## Bi2O3 (Pbca)
DFT-PBEsol results
magnetic moment: 0.0 μB/atom

## HfGeI₆ (R3)
DFT-r2SCAN results
magnetic moment: 0.0 μB/atom

## Be2SiS4 (Pmn21)
DFT-r2SCAN results
magnetic moment: 0.0 μB/atom

## SrBa₃O₄ (I4/mmm)
DFT-HSE06 results
magnetic moment: 0.0 μB/atom

## Gd7ScW12O48 (R3)
DFT-HSE06 results
remark: the magnetic order is undecided
magnetic moment: 0.1 μB/atom

## Li2PdCuH6 (Fm-3m)
DFT-PBEsol results
magnetic moment: 0.0 μB/atom

## Ti₄Ba₃KH₄O₈ (P4/mmm)
SCAN results
magnetic moment: 0.0 μB/atom

## MgAl2Si2 (P-3m1)
DFT-r2SCAN results
magnetic moment: 0.0 μB/atom

## SrHfO3 (R-3c)
DFT-r2SCAN results
magnetic moment: 0.0 μB/atom

## PH₄Br (phosphonium bromide) (P4/nmm)
r²SCAN+rVV10 results
magnetic moment: 0.0 μB/atom

## Ag₃GeS₄ (I-42m)
r²SCAN+rVV10 results
magnetic moment: 0.0 μB/atom

## PbCdK₂ (Cmcm)
r²SCAN+rVV10 results
magnetic moment: 0.0 μB/atom

## NiHoSrH₅ (P2₁3)
DFT-r2SCAN results
remark: 4f moments left out
magnetic moment: 0.0 μB/atom

## SnLi₅Ge (R3m)
DFT-PBEsol results
magnetic moment: 0.0 μB/atom

## GaGe2As (R3m)
DFT-r2SCAN results
magnetic moment: 0.0 μB/atom

## TcTaSi (P-62m)
DFT-r2SCAN results
magnetic moment: 0.0 μB/atom

## TeO₂ (tellurium dioxide) (P3₁21)
DFT-HSE06 results
magnetic moment: 0.0 μB/atom

## AsTeSe₄ (C2/m)
r²SCAN+D4 results
magnetic moment: 0.0 μB/atom

## Mn₂Pa (P6₃/mmc)
DFT-r2SCAN results
magnetic moment: 0.6 μB/atom

## TiRhSbO₆ (P4₂nm)
r²SCAN+U results
magnetic moment: 0.0 μB/atom

## HfTiO (Cmmm)
DFT-r2SCAN results
magnetic moment: 0.0 μB/atom

## MoBO₃ (P6₃/m)
DFT-HSE06 results
magnetic moment: 0.0 μB/atom

## La2AgSn3 (P3m1)
DFT-r2SCAN results
magnetic moment: 0.0 μB/atom

## CuAgO₂ (I4₁/a)
r²SCANh results
magnetic moment: 0.0 μB/atom

## LuNa₇SeS (R-3m)
DFT-r2SCAN results
magnetic moment: 0.0 μB/atom

## Fe₃Be₄Zn₅Si₆O₂₄ (P1)
r²SCAN+U results
remark: the magnetic order is undecided
magnetic moment: 0.1 μB/atom

## PtTe₂ (platinum ditelluride) (R-3m)
r²SCAN+rVV10 results
magnetic moment: 0.0 μB/atom

## BeMg₄Si₁₀O₂₅ (Cmme)
DFT-r2SCAN results
magnetic moment: 0.0 μB/atom

## GaAgI₄ (I-4)
DFT (LDA) results
magnetic moment: 0.0 μB/atom

## CaCo2O4 (Pnma)
DFT-r2SCAN results
magnetic moment: 0.0 μB/atom

## Ti₄ZrC₅ (C2/m)
DFT-r2SCAN results
magnetic moment: 0.0 μB/atom

## Ga₃SiO₆ (R-3)
DFT-r2SCAN results
magnetic moment: 0.0 μB/atom